Computed values

Ca4In2N (space group I4_1/amd)
functional: r2SCAN meta-GGA
mass per unit volume: 3.86 g/cm³
E_hull (compound itself excluded from the hull): -36 meV atom⁻¹
cohesive energy (E_coh): 3.36 eV atom⁻¹
density of states at the Fermi level: 0.28 per eV per atom
expt.: Ca4In2N (tetragonal): density 3.82 g/cm³ (X-ray density from lattice parameters)

CaMnSi (space group P4/nmm)
functional: r2SCAN meta-GGA
mass per unit volume: 3.29 g/cm³
E_hull (compound itself excluded from the hull): -70 meV atom⁻¹
cohesive energy (E_coh): 3.86 eV atom⁻¹
density of states at the Fermi level: 0.03 per eV per atom